DFT results

At the r²SCAN level, CsTa(AsO4)2 (C2/m) shows a ⟨V_Bader⟩(Cs) of 37.4 Å^3, a ⟨V_Bader⟩(Ta) of 8.9 Å^3, a ⟨V_Bader⟩(As) of 8.1 Å^3 and a ⟨V_Bader⟩(O) of 17.2 Å^3.

At the r²SCAN+U level, CsK2PuBr6 (P2_1/c) shows a ⟨V_Bader⟩(Cs) of 40.3 Å^3, a ⟨V_Bader⟩(K) of 23.8 Å^3, a ⟨V_Bader⟩(Pu) of 21.5 Å^3 and a ⟨V_Bader⟩(Br) of 46.4 Å^3.

At the r²SCAN level, Ni9CuZn2 (P4/mmm) shows a ⟨V_Bader⟩(Ni) of 11.1 Å^3, a ⟨V_Bader⟩(Cu) of 10.5 Å^3 and a ⟨V_Bader⟩(Zn) of 10.4 Å^3.

At the r²SCAN level, Mg3Ir2P2 (Cmcm) shows a ⟨V_Bader⟩(Mg) of 5.9 Å^3, a ⟨V_Bader⟩(Ir) of 27.9 Å^3 and a ⟨V_Bader⟩(P) of 20.3 Å^3.

At the r²SCAN level, Pt4Cu3Al2 (P-3m1) shows a ⟨V_Bader⟩(Pt) of 20.0 Å^3, a ⟨V_Bader⟩(Cu) of 10.8 Å^3 and a ⟨V_Bader⟩(Al) of 4.8 Å^3.

According to r²SCAN, LaCoRuGe2 (I-4m2) has a ⟨V_Bader⟩(La) of 21.1 Å^3, a ⟨V_Bader⟩(Co) of 14.0 Å^3, a ⟨V_Bader⟩(Ru) of 18.8 Å^3 and a ⟨V_Bader⟩(Ge) of 18.0 Å^3.

According to r²SCAN, CePdF6 (P-31c) has a ⟨V_Bader⟩(Ce) of 16.0 Å^3, a ⟨V_Bader⟩(Pd) of 14.6 Å^3 and a ⟨V_Bader⟩(F) of 15.9 Å^3.

At the r²SCAN+rVV10 level, Tl2HgZnCl6 (C2/m) shows a ⟨V_Bader⟩(Tl) of 31.0 Å^3, a ⟨V_Bader⟩(Hg) of 20.1 Å^3, a ⟨V_Bader⟩(Zn) of 10.4 Å^3 and a ⟨V_Bader⟩(Cl) of 27.6 Å^3.

At the r²SCAN level, Ti3Ta2C4 (C2/m) shows a ⟨V_Bader⟩(Ti) of 8.4 Å^3, a ⟨V_Bader⟩(Ta) of 14.8 Å^3 and a ⟨V_Bader⟩(C) of 12.3 Å^3.

According to r²SCAN, La2CoGaC (P4/mmm) has a ⟨V_Bader⟩(La) of 23.0 Å^3, a ⟨V_Bader⟩(Co) of 17.6 Å^3, a ⟨V_Bader⟩(Ga) of 29.6 Å^3 and a ⟨V_Bader⟩(C) of 14.0 Å^3.

At the r²SCAN+rVV10 level, In(SeO3)Cl (Pbca) shows a ⟨V_Bader⟩(In) of 12.2 Å^3, a ⟨V_Bader⟩(Se) of 14.7 Å^3, a ⟨V_Bader⟩(Cl) of 30.1 Å^3 and a ⟨V_Bader⟩(O) of 14.3 Å^3.

According to r²SCAN+U, SrVSi2O6 (C2/c) has a ⟨V_Bader⟩(Sr) of 15.9 Å^3, a ⟨V_Bader⟩(V) of 10.0 Å^3, a ⟨V_Bader⟩(Si) of 2.8 Å^3 and a ⟨V_Bader⟩(O) of 14.5 Å^3.

At the r²SCAN+rVV10 level, K3Os(SO2)(CN)4·H2O (P-1) shows a ⟨V_Bader⟩(K) of 19.8 Å^3, a ⟨V_Bader⟩(Os) of 13.8 Å^3, a ⟨V_Bader⟩(C) of 10.2 Å^3, a ⟨V_Bader⟩(O) of 18.4 Å^3, a ⟨V_Bader⟩(N) of 21.1 Å^3 and a ⟨V_Bader⟩(H) of 2.0 Å^3.

According to r²SCAN, Mg2Ga5 (C2/m) has a ⟨V_Bader⟩(Mg) of 6.5 Å^3 and a ⟨V_Bader⟩(Ga) of 22.7 Å^3.

At the r²SCAN level, HgCrTeO6 (C2/c) shows a ⟨V_Bader⟩(Hg) of 19.7 Å^3, a ⟨V_Bader⟩(Cr) of 6.9 Å^3, a ⟨V_Bader⟩(Te) of 8.7 Å^3 and a ⟨V_Bader⟩(O) of 13.6 Å^3.

According to r²SCAN+rVV10, EuTh4As5 (C2/m) has a ⟨V_Bader⟩(Eu) of 19.9 Å^3, a ⟨V_Bader⟩(Th) of 23.7 Å^3 and a ⟨V_Bader⟩(As) of 31.3 Å^3.

At the r²SCAN+U level, AgNiAuF6 (P-31c) shows a ⟨V_Bader⟩(Ag) of 18.7 Å^3, a ⟨V_Bader⟩(Ni) of 8.9 Å^3, a ⟨V_Bader⟩(Au) of 16.3 Å^3 and a ⟨V_Bader⟩(F) of 14.0 Å^3.

At the r²SCAN level, YGaSi (Imma) shows a ⟨V_Bader⟩(Y) of 16.3 Å^3, a ⟨V_Bader⟩(Ga) of 21.5 Å^3 and a ⟨V_Bader⟩(Si) of 21.6 Å^3.

According to r²SCAN, zinc fluorosilicate (P-31c) has a ⟨V_Bader⟩(Zn) of 8.6 Å^3, a ⟨V_Bader⟩(Si) of 2.3 Å^3 and a ⟨V_Bader⟩(F) of 12.4 Å^3.

According to r²SCAN+rVV10, cesium hexachlorobismuthate(III) (C2/c) has a ⟨V_Bader⟩(Cs) of 38.3 Å^3, a ⟨V_Bader⟩(Bi) of 20.1 Å^3 and a ⟨V_Bader⟩(Cl) of 34.8 Å^3.

According to r²SCAN, ZrRh5Zn2 (I4/mmm) has a ⟨V_Bader⟩(Zr) of 11.7 Å^3, a ⟨V_Bader⟩(Rh) of 16.3 Å^3 and a ⟨V_Bader⟩(Zn) of 10.7 Å^3.

At the r²SCAN+U+rVV10 level, CsZnMnCl5 (C2/c) shows a ⟨V_Bader⟩(Cs) of 36.4 Å^3, a ⟨V_Bader⟩(Zn) of 12.6 Å^3, a ⟨V_Bader⟩(Mn) of 11.8 Å^3 and a ⟨V_Bader⟩(Cl) of 31.9 Å^3.

According to r²SCAN, Sc4CTe2S (P2/m) has a ⟨V_Bader⟩(Sc) of 11.2 Å^3, a ⟨V_Bader⟩(C) of 20.6 Å^3, a ⟨V_Bader⟩(Te) of 34.3 Å^3 and a ⟨V_Bader⟩(S) of 25.5 Å^3.

At the r²SCAN+U level, AcFeTeO6 (P-31c) shows a ⟨V_Bader⟩(Fe) of 7.7 Å^3, a ⟨V_Bader⟩(Ac) of 22.7 Å^3, a ⟨V_Bader⟩(Te) of 8.5 Å^3 and a ⟨V_Bader⟩(O) of 14.9 Å^3.

According to r²SCAN+rVV10, C7H3Cl2N (C2/m) has a ⟨V_Bader⟩(C) of 9.9 Å^3, a ⟨V_Bader⟩(H) of 6.1 Å^3, a ⟨V_Bader⟩(N) of 22.7 Å^3 and a ⟨V_Bader⟩(Cl) of 28.3 Å^3.

At the r²SCAN level, CuCoIrS4 (Imma) shows a ⟨V_Bader⟩(Cu) of 13.7 Å^3, a ⟨V_Bader⟩(Co) of 9.2 Å^3, a ⟨V_Bader⟩(Ir) of 15.1 Å^3 and a ⟨V_Bader⟩(S) of 18.6 Å^3.

According to r²SCAN, Sc8MnAl2 (Immm) has a ⟨V_Bader⟩(Sc) of 15.4 Å^3, a ⟨V_Bader⟩(Mn) of 38.3 Å^3 and a ⟨V_Bader⟩(Al) of 38.8 Å^3.

According to r²SCAN, La2Au3Ga (Pmm2) has a ⟨V_Bader⟩(La) of 21.8 Å^3, a ⟨V_Bader⟩(Au) of 26.5 Å^3 and a ⟨V_Bader⟩(Ga) of 20.3 Å^3.

At the r²SCAN level, Sr3Ni4As4 (Immm) shows a ⟨V_Bader⟩(Sr) of 17.8 Å^3, a ⟨V_Bader⟩(Ni) of 16.0 Å^3 and a ⟨V_Bader⟩(As) of 24.0 Å^3.

At the r²SCAN level, LaFe2Ga2B (P4/mmm) shows a ⟨V_Bader⟩(La) of 21.4 Å^3, a ⟨V_Bader⟩(Fe) of 12.8 Å^3, a ⟨V_Bader⟩(Ga) of 18.3 Å^3 and a ⟨V_Bader⟩(B) of 11.1 Å^3.

At the r²SCAN+U level, Na2GaCrO4 (P2/m) shows a ⟨V_Bader⟩(Na) of 7.5 Å^3, a ⟨V_Bader⟩(Ga) of 7.2 Å^3, a ⟨V_Bader⟩(Cr) of 7.8 Å^3 and a ⟨V_Bader⟩(O) of 12.9 Å^3.

At the r²SCAN+rVV10 level, Sr3Cu (P63/mcm) shows a ⟨V_Bader⟩(Sr) of 40.5 Å^3 and a ⟨V_Bader⟩(Cu) of 53.4 Å^3.